Calculated properties

At the r²SCAN ΔSCF level, an In atom (with a share of the trapped electrons; neighbours O at 2.17, 2.24, 2.27, 2.28 and 2.42 Å; nearest metal Zn at 2.87 Å; 4.22 Å from the defect) at interstitial H (charge -1; as a hydroxyl; nearest metals Zn at 2.3 Å, Zn at 2.4 Å, Ga at 2.7 Å, Zn at 2.9 Å and Ga at 3.0 Å) in amorphous In-Ga-Zn oxide (In:Ga:Zn = 2:1:3) (remark: not checked against measurements; a learned potential made the glass; it may ionize in a larger cell; metals trap two of the electrons, and in HSE06 such forms are almost never as stable as charge +1; without the cell's charged background, about 0.2 eV higher per unit of positive charge) shows a core-level In 3d binding-energy shift (relative to its element's mean in the defect-free film) of -0.66 eV.

At the rev-vdW-DF2 level, Sc in place of one Si atom 5.6 Å below the Si-terminated ZrSi2(021) surface (axes c < a < b, Sc relaxes off the site) shows a height of Sc above the clean surface's top atoms of -5.94 Å, a displacement of Sc from the lattice site of 0.96 Å, a distance from Sc to the nearest Si of 2.77 Å, a distance from Sc to the nearest Zr of 2.81 Å, a Bader charge of Sc of 1.07 e and a largest displacement of a host atom of 0.40 Å.

According to harmonic transition-state theory on r²SCAN+rVV10//rev-vdW-DF2, the reaction Ti(N(CH3)2)4* → Ti(CH3NCH2)(N(CH3)2)3* + H* on Si/Ti-terminated Ti5Si3(0001) (remark: the same calculation in rev-vdW-DF2 missed its lab check on barriers; run without spin, with rev-vdW-DF2's change with spin added; the program warned about an electronic state) has a log10 of the forward rate constant in s⁻¹ (200 °C) of 6.4, a log10 of the forward rate constant in s⁻¹ (300 °C) of 7.3, a log10 of the forward rate constant in s⁻¹ (400 °C) of 8.0, a log10 of the backward rate constant in s⁻¹ (300 °C, per site at unit coverages) of -3.4 and a log10 of the reaction probability per collision from the gas (300 °C) of 0.0.

At the binary-encounter-Bethe (BEB) theory on G0W0 levels//ωB97X-D3(BJ) level, gaseous Ni(CO)3(OH2) (name: aquatricarbonylnickel) (remark: not checked against measurements) shows a total electron-impact ionization cross section at 50 eV of 13.8 Å², a total electron-impact ionization cross section at 70 eV of 15.6 Å², a total electron-impact ionization cross section at 100 eV of 16.2 Å², a total electron-impact ionization cross section at 200 eV of 14.5 Å², a total electron-impact ionization cross section at 500 eV of 9.55 Å² and a total electron-impact ionization cross section at 1000 eV of 6.10 Å².

At the r²SCAN on r²SCAN+rVV10 geometries level, an Al atom (bonded to 2 C and Cl, and to O of the surface) of intact adsorbed [AlMe2Cl]2 on low-cristobalite SiO$_2$ (101) facet terminated by single silanols at 4.9/nm² (at a coverage of 0.61/nm²) (remark: partly dissociated, with a bond stretched by over 18%) shows a Bader charge of Al (ground state) of 2.33 e, a Bader charge of Al (with the core hole, counting its charge) of 2.43 e and an adsorbate's gain of Bader electrons with the core hole (which overstates the charge transfer) of 0.12.

According to PBEsol, (Sr, W) co-doped monoclinic HfO$_2$ (P21/c) with 3.12% Sr and 3.12% W on the cation sites (no applied stress, one SQS realization with cell contents Hf$_{30}$SrWO$_{64}$) (remark: not checked against measurements) has a mean optical permittivity of 5.03.

According to r²SCAN+rVV10//rev-vdW-DF2, the reaction Al(N(CH3)2)2* → Al(N(CH3)2)* + N(CH3)2* on Al/Co-terminated CoAl(110) precovered with 14.3 Al per nm² (slab area 0.91 × 10⁻¹⁴ cm² per cell) (remark: this method puts whole depositions too far uphill; the slab's lower magnetic state isn't used) has a reaction energy (each species adsorbed separately) of 0.41 eV.

According to RPBE//rev-vdW-DF2, H$_2$O$_2$(ads) → OOH(ads) + H(ads) on Ir(111) with 1.9 nm⁻² of preadsorbed hexafluoroacetylacetonate (1.61 nm² cell, hfac: hexafluoroacetylacetonate) (remark: the barrier may be far too high, as the path may not begin at the reactant's lowest pose; any barrier to entering the layer is left out; only an estimate, as no saddle converged; a reactant or product has no intact minimum; further bonds break past the saddle) has an energy of the transition state relative to the gas-phase reactant of 0.81 eV.